DFT results

[r2SCAN+D3(BJ)] Te2Se (R3m, rhombohedral), Sb-for-Se substitution, on 1 of 16 sublattice sites: cell parameter a = 4.064 Å, lattice parameter c = 19.54 Å, ⟨dNN⟩ (dopant site, 3-fold coordination) = 2.957 Å, ΔV/V (per-atom volumes) = -0.146 %
[DFT (PBEsol)] neptunium iridium silicide NpIr2Si2 (P4/nmm, tetragonal), Zn-for-Si substitution (5-fold site), 25% Zn doping (remark: not the ground state): cell parameter a = 4.124 Å, lattice parameter c = 9.786 Å, ⟨dNN⟩ (dopant site, 5-fold coordination) = 2.494 Å, ΔV/V (per-atom volumes) = 1.843 %
[r2SCAN meta-GGA] zinc gallium tin nitride ZnGa2SnN4 (I-4, tetragonal): cell parameter a = 4.638 Å, lattice parameter c = 9.197 Å
[r2SCAN meta-GGA] As2S2Se, Zn-for-As substitution (site 2 of 2) in a sheet, on 1 of 8 sublattice sites: cell parameter a = 9.420 Å, unit-cell parameter b = 11.88 Å, thickness excluding van der Waals radii = 3.748 Å, ⟨dNN⟩ (dopant site, 3-fold coordination) = 2.286 Å, relative variation of the area per atom = -0.885 %
[r2SCAN meta-GGA] Co3Ni4 intermetallic (I4/mmm, tetragonal), Ag-for-Ni substitution (site 2 of 2), 25% Ag doping: cell parameter a = 2.541 Å, lattice parameter c = 25.18 Å, ⟨dNN⟩ (dopant site, 12-fold coordination) = 2.689 Å, ΔV/V (per-atom volumes) = 9.532 %
[r2SCAN meta-GGA] MoTaCN (P-3m1, trigonal), B-for-C substitution, on 1 of 8 sublattice sites: cell parameter a = 2.943 Å, lattice parameter c = 11.55 Å, ⟨dNN⟩ (dopant site, 6-fold coordination) = 2.253 Å, ΔV/V (per-atom volumes) = 0.666 %
[r2SCAN meta-GGA] VNi2Ga intermetallic (Fm-3m, cubic), Mo-for-vanadium substitution, on 1 of 8 sublattice sites: cell parameter a = 5.756 Å, ⟨dNN⟩ (dopant site, 8-fold coordination) = 2.545 Å, ΔV/V (per-atom volumes) = 0.787 %
[r2SCAN meta-GGA] AgCa2O6At (R3, rhombohedral): cell parameter a = 5.785 Å, lattice parameter c = 14.87 Å
[r2SCAN+D3(BJ)] S (P3_2, trigonal), substitutional Be impurity (site 1 of 2), on 1 of 27 sublattice sites: cell parameter a = 7.589 Å, lattice parameter c = 4.380 Å, ⟨dNN⟩ (dopant site, 2-fold coordination) = 1.908 Å, ΔV/V (per-atom volumes) = 0.763 %
[DFT (PBEsol)] PtPd4Ni4 intermetallic (I4/mmm, tetragonal): cell parameter a = 7.984 Å, lattice parameter c = 3.650 Å, density ρ = 12.21 g/cm^3, mean distance to the closest neighbouring atom = 2.596 Å, minimum nearest-neighbour distance = 2.595 Å
[r2SCAN meta-GGA] alpha-quartz SiO2, Sb-for-Si substitution, 11.1% Sb doping: cell parameter a = 5.034 Å, lattice parameter c = 5.357 Å, ⟨dNN⟩ (dopant site, 4-fold coordination) = 1.958 Å, ΔV/V (per-atom volumes) = 7.178 %
[r2SCAN meta-GGA] ordered Hf1.5Ti1.5WSi4 (Pm, monoclinic), Ni-for-Si substitution (site 8 of 8), on 1 of 16 sublattice sites (remark: doubtful: the cell may not be fully relaxed): cell parameter a = 6.568 Å, unit-cell parameter b = 3.681 Å, lattice parameter c = 10.12 Å, ⟨dNN⟩ (dopant site, 9-fold coordination) = 2.569 Å, ΔV/V (per-atom volumes) = -0.225 %
[r2SCAN meta-GGA] Zr6BI12 (R-3, rhombohedral), Hf-for-Zr substitution, on 1 of 12 sublattice sites: cell parameter a = 14.83 Å, lattice parameter c = 10.25 Å, ⟨dNN⟩ at the dopant site = 2.286 Å, ΔV/V (per-atom volumes) = -0.034 %
[r2SCAN meta-GGA] TaRbP2O8 (C2/m, monoclinic): cell parameter a = 8.643 Å, unit-cell parameter b = 5.240 Å, lattice parameter c = 8.414 Å
[r2SCAN meta-GGA] MoCuAl4 (P4/mmm), Fe substituting for Cu, 1 in 4: cell parameter a = 3.968 Å, lattice parameter c = 6.515 Å, ⟨dNN⟩ (dopant site, 8-fold coordination) = 2.479 Å, ΔV/V (per-atom volumes) = 0.493 %
[r2SCAN meta-GGA] lead hafnium oxide PbHfO3 (Ima2, orthorhombic): cell parameter a = 5.518 Å, unit-cell parameter b = 9.919 Å, lattice parameter c = 5.543 Å
[r2SCAN meta-GGA] ZrNbGa intermetallic (I4/mmm, tetragonal), Al-for-Ga substitution, on 1 of 10 sublattice sites: cell parameter a = 3.859 Å, lattice parameter c = 15.26 Å, ⟨dNN⟩ (dopant site, 9-fold coordination) = 2.833 Å, ΔV/V (per-atom volumes) = 0.292 %
[r2SCAN meta-GGA] PtPd3Ga4 intermetallic (R3, rhombohedral), In-for-Ga substitution (next to 6 Ga, 6 Pd and 1 Pt), on 1 of 16 sublattice sites: cell parameter a = 6.969 Å, lattice parameter c = 8.545 Å, ⟨dNN⟩ (dopant site, 13-fold coordination) = 2.880 Å, ΔV/V (per-atom volumes) = 1.368 %
[r2SCAN meta-GGA] Sr2PdIn2Sn4 intermetallic (I4/mmm, tetragonal): cell parameter a = 7.076 Å, lattice parameter c = 9.828 Å, density ρ = 6.655 g/cm^3, mean distance to the closest neighbouring atom = 2.909 Å, minimum nearest-neighbour distance = 2.735 Å
[r2SCAN meta-GGA] Ba2Pt5Au5 intermetallic (Pmmm, orthorhombic), Sr-for-Ba substitution (next to 6 Au and 12 Pt), on 1 of 4 sublattice sites: cell parameter a = 4.489 Å, unit-cell parameter b = 5.589 Å, lattice parameter c = 9.776 Å, ⟨dNN⟩ (dopant site, 18-fold coordination) = 3.438 Å, ΔV/V (per-atom volumes) = -0.845 %
[r2SCAN meta-GGA] Ni2GeO4 (I4_1/amd, tetragonal), Fe-for-Ni substitution, on 1 of 8 sublattice sites: cell parameter a = 5.834 Å, lattice parameter c = 8.251 Å, ⟨dNN⟩ (dopant site, 6-fold coordination) = 2.087 Å, ΔV/V (per-atom volumes) = 0.873 %
[r2SCAN meta-GGA] Cd2ZnSeTe2 (P3m1), Sb substituting for Te (site 3 of 4), 1 in 16: cell parameter a = 4.409 Å, lattice parameter c = 21.93 Å, ⟨dNN⟩ (dopant site, 4-fold coordination) = 2.747 Å, ΔV/V (per-atom volumes) = -0.296 %
[r2SCAN meta-GGA] BaPtZn4 (Pmma): cell parameter a = 8.012 Å, unit-cell parameter b = 4.095 Å, lattice parameter c = 7.743 Å
[r2SCAN meta-GGA] Pd6AgSb (P4/mmm): cell parameter a = 5.593 Å, lattice parameter c = 4.044 Å